Simulation summary

Task: estimate the r²SCAN result for Ta3MoB2 (Amm2).
Answer: ΔE_f -0.65 eV atom⁻¹

Q: What does r²SCAN give for potassium trithiostannate (K2SnS3) (Cmc21)?
A: The mass density is 2.39 g cm⁻³ and the E_coh is 3.37 eV atom⁻¹.

Task: estimate the r²SCAN result for Ca5Pb9MnSi9O33 (P-6).
Answer: mass density 5.67 g cm⁻³, decomposition energy (negative if stable) 1 meV/atom and E_coh 5.64 eV atom⁻¹
Experimentally, it has a density of 5.74 g/cm³ (ganomalite, measured specific gravity).

Q: What does r²SCAN give for RbNa2Zn3As3 (P-62m)?
A: The average volume per atom is 24.8 Å³/atom.

Task: estimate the HSE06 result for MgZnSi (F-43m).
Answer: ΔE_f -0.04 eV atom⁻¹

Task: estimate the HSE06 result for Cs2LiAuCl6 (I4/mmm).
Answer: calculated lowest direct bandgap 2.50 eV

Q: What does r²SCAN give for KCaAs (P63/mmc)?
A: The total magnetic moment per atom is 0.00 μ_B/atom.

Q: What does r²SCAN+U give for FeTiO3 (Cm)?
A: The total magnetic moment per atom is 0.40 μ_B/atom.

Q: What does PBE give for Pb2OF2 (P42/nmc)?
A: The total magnetic moment per atom is 0.00 μ_B/atom.

Q: What does r²SCAN+U give for FeNbO4 (C2/m)?
A: The modulus of rigidity is 94.7 GPa and the Young's modulus (Y) is 244 GPa.

Task: estimate the r²SCAN result for CaCdS2 (P4/mmm).
Answer: ΔE_f -1.57 eV atom⁻¹

Task: estimate the PBE result for Sc2Pt3Sn3 (P63/mcm).
Answer: mass density 10.25 g cm⁻³, decomposition energy (negative if stable) 61 meV/atom, E_coh 5.12 eV atom⁻¹ and DOS at the Fermi level 0.40 per eV per atom